When 3-hexyne adsorbed on β-Si3N4(0001) with 6.0 NH2 and 6.0 NH per nm² (0.67 intact molecules per nm²) is calculated with r2SCAN+rVV10, the total Bader charge summed over the adsorbate atoms, net of nuclear charge is -0.01 e and the ΔE$_{vac}$ on adsorption is 0.03 eV.

When wurtzite GaN with Sc on an Ga site and O on an N site, paired, at the 180° domain wall on (21-30) (kinked IDB*, kink spacing 2½ cells, migrating by kink motion, charge state +1, defect at fractional coordinates (0.333, 0.667, 0) and (0.333, 0.667, -0.5) of the nonpolar parent cell, one defect per 87 Å² of wall) is calculated with r2SCAN on r2SCAN+rVV10 geometries (remark: not checked against measurements; uncorrected for its images' field, which can attract the wall), the defect–domain-wall binding energy (positive = attractive) is 0.091 eV and the absolute energy difference between the two domains is 0.299 eV.

When palladium at the coincidence-lattice interface of copper (111) with the nitrogen-terminated (0001) face of WC-type TaN (interfacial solute density of one atom per 0.66 nm², 4:3 surface cells in coincidence at 30°, TaN side strained by -0.6% and -0.6%) is calculated with DFT (PBEsol) (remark: the same calculation in r2SCAN missed its lab check; an idealized interface, with no sites tried inside the TaN; the fracture surfaces are metastable), the Rice-Wang strengthening energy per solute atom (positive = strengthening, negative = embrittling), solute remaining on the Cu surface is -0.11 eV.

When AlHCl adsorbed on the Mo (110) facet is calculated with rev-vdW-DF2 (remark: some starts fell apart, so it may be short-lived), the shortest interfacial Al–Mo bond, adsorbate Al to surface Mo is 2.58 Å, the shortest interfacial H–Mo bond, adsorbate H to surface Mo is 1.82 Å, the intramolecular Al–Cl bond length of the adsorbed species is 2.11 Å and the intramolecular Al–H bond length of the adsorbed species is 1.80 Å.

We ran LAK on r2SCAN geometries on an In atom (bonded to 5 O; to 6 O without the defect; 3.44 Å from the defect) at an O vacancy (charge +2; the missing O was bonded to 1 In, 1 Ga and 1 Zn; nearest metals Zn at 2.4 Å, Ga at 2.7 Å, In at 2.8 Å, Zn at 3.2 Å and Zn at 3.3 Å) in amorphous In-Ga-Zn oxide (In:Ga:Zn = 5:1:6) (remark: such values missed their lab check, which had only other elements; a learned potential made the glass; the sign means little, as η is near 1) and found that its ¹¹⁵In quadrupolar coupling constant C_Q is -201 MHz.

We ran ωB97M-V/C-PCM//B3LYP-D4 on the aqueous cleavage of the Si-O bond of Si(OSiH3)2F-OSiH3 (a cluster model of SiO2) by F⁻ with NH4⁺ (3 further explicit waters, etchant at 1 mol/L, its parts already together, associative path) (remark: this method missed its lab check) and found that its G$_{rel}$ of the reactant complex (RC) at 25 °C, with the infinitely separated reactants set to zero is 26.6 kJ/mol, its Gibbs energy of activation Δ‡G for TS1 measured from the isolated reactants (formation of the Si-F bond, 25 °C) is 27.9 kJ/mol, its free-energy difference at 25 °C (first intermediate, an adduct, minus separated reactants) is 5.2 kJ/mol, its G(TS2) − ΣG(isolated reactants) for the Si–O bond-forming step at 25 °C is 39.8 kJ/mol, its Gibbs energy ΔG of the 2nd intermediate (addition complex) relative to the infinitely separated reactants at 25 °C is 31.8 kJ/mol and its G(TS3, 3 H transfers) − ΣG(isolated reactants) at 25 °C is 77.3 kJ/mol.

When the reaction Al(CH3)I* → Al(CH3)* + I* on Al-terminated θ-CuAl2(001) is calculated with rev-vdW-DF2 (remark: this method missed its lab check), the activation energy from the adsorbed reactant is 0.30 eV.

When SiH$_{2}$ on α-cristobalite SiO$_{2}$(101) with 4.9 single silanols per nm² (coverage 0.61 per nm², reacted: SiOH3 (with OH from the surface, on Si)) is calculated with HSE06-D3//r2SCAN+rVV10 (remark: the same calculation in r2SCAN+rVV10 missed its lab check; other products may be lower), the reactive adsorption energy from the gas (negative if exothermic) is -2.60 eV.